Computed values

Calculations on TiLa4O4Se4 (space group C2/m) with r2SCAN + spin-orbit coupling (remark: The undoped crystal's own electrons and holes change the coefficient by 10 μV/K or more up to 10¹⁸ per cm³ at 600 K and up to 10¹⁹ at 900 K, and the second set's often at heavier doping and lower temperature too. Those values, of which some even have their sign reversed, hang on the gap, and on giving electrons and holes the same relaxation time. r2SCAN usually makes a gap too narrow. HSE06 gives these bands a gap of 1.42 eV) yield an intrinsic Seebeck coefficient at 600 K with DOS scattering of -491 μV/K and an intrinsic Seebeck coefficient at 900 K with DOS scattering of -421 μV/K.

Calculations on ZnIn2SnP4 (space group I-42m) with r²SCAN (remark: signs depend on the cell's orientation) yield an e14 coefficient of -0.01 C/m² and an e36 coefficient of -0.01 C/m².

Calculations on NASICON-type TlTi2P3O12 with r²SCAN yield a mean vibrational wavenumber of the Tl sublattice of 45 cm⁻¹, a mean vibrational wavenumber of the Ti sublattice of 321 cm⁻¹, a mean vibrational wavenumber of the P sublattice of 639 cm⁻¹ and a mean vibrational wavenumber of the O sublattice of 498 cm⁻¹.

With r²SCAN, we obtain for MgMoO4·H2O (space group P-1) a Frohlich constant for electrons of 6.36, a Fröhlich coupling constant α for holes of 8.60 and a mean longitudinal optical phonon energy of 73 meV.

Calculations on MnBa2Se2F2 (space group P-4m2) with r2SCAN and HSE06 yield an electronic dielectric constant of 4.24, an ionic contribution to the dielectric constant of 6.25, a refractive index n of 2.06, a n_max − n_min of 0.184, a below-gap reflectance of 0.120 and an electronic polarizability α_e of 20.9 Å³ per formula unit.

Calculations on Ca2BiO6As (space group Cmc2_1) with r²SCAN (remark: without LO-TO splitting) yield an ω_max(Γ) of 827 cm⁻¹.

With r²SCAN, we obtain for Mn3Ir intermetallic (space group P6_3/mmc) a mean vibrational wavenumber of the Mn sublattice of 191 cm⁻¹ and a mean vibrational wavenumber of the Ir sublattice of 111 cm⁻¹.

With r²SCAN, we obtain for Zr6C3N2 (space group C2/m) a root mean square displacement (RMSD) of N along the crystallographic a axis at 298 K of 0.065 angstrom, a √⟨u_b²⟩ of N at 298 K of 0.065 angstrom and a u_rms,∥c(N, 298 K) of 0.060 angstrom.

Calculations on the yttrium silver gold oxide Y2AgAuO4 (space group P-6m2) with r²SCAN yield a vibrational Helmholtz free energy at 50 K of 51 meV per atom, a vibrational Helmholtz free energy at 100 K of 47 meV per atom, a vibrational Helmholtz free energy at 200 K of 32 meV per atom, a vibrational Helmholtz free energy at 298 K of 7 meV per atom, a vibrational Helmholtz free energy at 600 K of -106 meV per atom and a vibrational Helmholtz free energy at 1000 K of -312 meV per atom.

With r²SCAN, we obtain for the lanthanum magnesium silicide LaMgSi2 (space group I4_1/amd) a 1D u_rms(La) at 0 K of 0.035 angstrom, a 1D u_rms(Mg) at 0 K of 0.059 angstrom and a 1D u_rms(Si) at 0 K of 0.052 angstrom.

Calculations on the titanium silicide Ti5Si3 (space group I4/mcm) with r²SCAN yield a Δa/a_0 in percent at a ΔV/V_0 of 1% of 0.27 and a per cent change in c-axis length for a unit-cell volume change of 1 per cent of 0.47.

Calculations on positive charge carriers (holes) in sodium copper zirconium sulfide NaCuZrS3 (space group Cmcm) with HSE06 + spin-orbit coupling yield a thermoelectric power at 600 K and a carrier density of 1e+18 cm⁻³ of 607 μV/K, a thermoelectric power at 600 K and a carrier density of 1e+19 cm⁻³ of 409 μV/K, a thermoelectric power at 600 K and a carrier density of 1e+20 cm⁻³ of 215 μV/K and a thermoelectric power at 600 K and a carrier density of 1e+21 cm⁻³ of 77 μV/K.

Calculations on the beryllium bromide BeBr2 (space group Ibam) (at 300 K) with r2SCAN+rVV10 yield a median speed of the phonons responsible for heat conduction along the hardest heat-flow direction of 1.1 km/s and a median lifetime of heat-carrying phonons along the direction of lowest thermal conductivity of 9.1 ps.

Calculations on the calcium oxide CaO (space group P6_3/mmc) with r²SCAN yield a frequency of the highest phonon mode of 569 cm⁻¹, a highest zone-centre LO frequency of 569 cm⁻¹, a DOS-weighted average phonon frequency ω_av of 301 cm⁻¹, a first-moment Debye temperature of 578 K, a widest gap in the phonon density of states of 0 cm⁻¹ and a phonon zero-point energy E_ZP of 56.1 meV per atom. As measured, CaO (Fm-3m) has a zone-centre LO phonon of 577 cm⁻¹. As measured, CaO (lime, Fm-3m) has a Debye temperature of 654 K (from elastic constants).

Calculations on RbAsO2 (space group Pbcm) with r²SCAN (remark: without LO-TO splitting) yield an ω_max(Γ) of 845 cm⁻¹.

Calculations on CrSO4F (space group P-1) (at 300 K) with r2SCAN+U yield a 50% thermal conductivity accumulation frequency of 84 cm⁻¹ and a 90% thermal conductivity accumulation frequency of 338 cm⁻¹.

Calculations on electrons in 1T-HfSe2 (space group P-3m1) with HSE06 + spin-orbit coupling yield a maximum PF/τ at 300 K of 27 ×10¹⁰ W/(m K² s), a maximum PF/τ at 600 K of 74 ×10¹⁰ W/(m K² s) and a maximum PF/τ at 900 K of 120 ×10¹⁰ W/(m K² s).

With r2SCAN + spin-orbit coupling, we obtain for electrons in the conduction band of barium aluminum oxide Ba3Al4O9 (space group P-1) a maximum PF/τ at 300 K of 2.8 ×10¹⁰ W/(m K² s), a maximum PF/τ at 600 K of 7.4 ×10¹⁰ W/(m K² s) and a maximum PF/τ at 900 K of 12 ×10¹⁰ W/(m K² s).

With r²SCAN, we obtain for SrGd2O4 (space group Fd-3m) (remark: without LO-TO splitting) an ω_max(Γ) of 544 cm⁻¹.

With r²SCAN, we obtain for AgBaSF (space group P4/nmm) a volume of 21.1 Å3/atom.

With HSE, we obtain for the O 1s XPS peak of cubic Cu3B7O13Cl boracite a binding energy relative to the valence band maximum of 528.79 eV.

Calculations on InSrAsO (space group P6_3mc) with r2SCAN + spin-orbit coupling yield an intrinsic Seebeck coefficient at 900 K of -408 μV/K.

Calculations on Cu2ZnSiSe4 (space group I-4) (at 300 K) with r²SCAN yield a lattice heat conductivity of 4.8 W/m·K, an isotopically pure lattice thermal conductivity of 4.9 W/m·K, a κ_ph with boundary scattering for 100 nm grains of 2.2 W/m·K, a lattice thermal diffusivity α_L of 2.6 mm²/s, an isochoric heat capacity Cv of 1.82 MJ/(m³ K) and a heat-capacity-weighted mean anharmonic linewidth relative to frequency (%) of 2.3.

With r2SCAN+rVV10, we obtain for the cadmium beryllium telluride CdBeTe2 (space group Cm) (at 600 K) a cubic anharmonicity of the forces at classical thermal amplitudes as a percentage of the harmonic term of 29, a percent 4-phonon contribution to τ⁻¹ of heat-carrying phonons of 23 and a coherences' conductivity κ_C as a percentage of total lattice thermal conductivity of 4.

Calculations on the titanium silicide Ti2Si (space group I4/mcm) with r²SCAN yield a mean linear thermal expansivity at 1000 K of 9.0 ppm/K and a mean linear thermal expansivity at 1300 K of 9.1 ppm/K.

Calculations on positive charge carriers (holes) in CdCu2SiTe2Se2 (space group Fmm2) with HSE06 + spin-orbit coupling yield a thermoelectric power at 300 K and a carrier density of 1e+18 cm⁻³ of 404 μV/K, a thermoelectric power at 300 K and a carrier density of 1e+19 cm⁻³ of 220 μV/K, a thermoelectric power at 300 K and a carrier density of 1e+20 cm⁻³ of 102 μV/K and a thermoelectric power at 300 K and a carrier density of 1e+21 cm⁻³ of 62 μV/K.

With r²SCAN, we obtain for SnRbIO6 (space group P6_322) an elastic modulus c11 of 156 GPa, an elastic modulus c12 of 84.7 GPa, an elastic modulus c13 of 18.5 GPa, an elastic modulus c33 of 45.6 GPa and an elastic modulus c44 of 13.7 GPa.

With r²SCAN, we obtain for CsNdO2 (space group P63/mmc) a formation energy from the elements of -2.75 eV/atom.

With r2SCAN+U, we obtain for Co3C2O10Se2 (space group C2/m) (at 300 K) a phonon thermal conductivity along the a axis of 4.9 W/m·K, a b-axis lattice thermal conductivity of 4.0 W/m·K and a LTC along the c-axis of 2.4 W/m·K.

Calculations on Mg7Si8O24 (space group C2/m) with r²SCAN yield a highest polar longitudinal optical phonon frequency of 1180 cm⁻¹.

Calculations on D022 Al3Ta with r²SCAN yield an α_V/3 at 300 K of 8.5 ppm/K, a mean α_L (300–1000 K) of 9.4 ppm/K, a full-QHA average linear expansion coefficient α at 300 K of 8.8 ppm/K, a Gruneisen constant at 300 K of 1.54, an isochoric temperature derivative of pressure at 300 K of 3.6 MPa/K and a zero-point lattice expansion ΔV/V of 0.53 % of volume. In experiments on Al3Ta (I4/mmm), the linear thermal expansion coefficient is 11.7 10⁻⁶/K.

With r²SCAN, we obtain for ZnSiF6 (space group R-3) (remark: without LO-TO splitting) an ω_max(Γ) of 708 cm⁻¹.